| Crystal | Case | Functional | Remark | Quadrupole coupling C_Q of ⁶⁷Zn [MHz] |
|---|---|---|---|---|
| a-InGaZnO4 (low density, 5.53 g/cc) | Zn atom (bonded to 4 O at 1.91 to 2.20 Å), defect-free, quenched sample 4 | HSE06 on r²SCAN geometries | such values missed their lab check; a learned potential made the glass | -39.4 |